r2SCAN meta-GGA predicts that F on O's site in amorphous In-Ga-Zn oxide (In:Ga:Zn = 1:3:2) (at an O site originally bonded to Ga at 1.89 Å, Zn at 1.99 Å, Zn at 1.99 Å, Zn at 2.00 Å) (remark: a learned potential made the glass; not checked against measurements; one site in one model) has an energy change on filling the oxygen vacancy from ½F2 (charge 0 before and +1 after, Fermi level at the conduction band edge, negative if favourable) of -4.82 eV and an energy change on filling the oxygen vacancy from ½F2 (charge +2 before and +1 after, Fermi level at the conduction band edge, negative if favourable) of -3.87 eV.